Simulation summary

MACE-MPA-0 (machine-learned potential) run on LaFeN2 (P3121) finished: GH = 53.70 GPa, Hill Young's modulus EH = 141.1 GPa, C11 = 192.2 GPa, C12 = 96.39 GPa, C13 = 92.26 GPa, C33 = 189.0 GPa
PET-MAD-S 1.6 (machine-learned potential) run on BaSrAgSb (F4̄3m) finished: GH = 16.79 GPa, Hill Young's modulus EH = 43.01 GPa, C11 = 66.52 GPa, C12 = 15.75 GPa, C44 = 12.66 GPa, polycrystalline Poisson's ratio ν (Hill average) = 0.281
PET-MAD-S 1.6 (machine-learned potential) run on InGaPSb (P-4m2) finished: GH = 29.38 GPa, Hill Young's modulus EH = 74.96 GPa, C11 = 98.81 GPa, C12 = 24.71 GPa, C13 = 42.40 GPa, C33 = 85.09 GPa
PET-OMat-S (machine-learned potential) run on MgTaCo2 (Fm-3m), on the lattice of MgZrCo2 finished: GH = 66.08 GPa, Hill Young's modulus EH = 166.4 GPa, C11 = 194.9 GPa, C12 = 74.94 GPa, C44 = 70.50 GPa, polycrystalline Poisson's ratio ν (Hill average) = 0.259